[DD-PBE0 on HSE06 geometries] α-alumina, Zn_Al–N_O, charge +1, spin 1/2, about C1 symmetry, nucleus: Al with 6 O at 1.83 to 1.99 Å, 2.87 Å from the atom with the most spin (remark: this charge is never the stable one; the isotropic part lacks core polarization): isotropic ²⁷Al HFCC = 14.0 MHz, ²⁷Al anisotropic hyperfine constant b (A∥ = a + 2b) = 2.08 MHz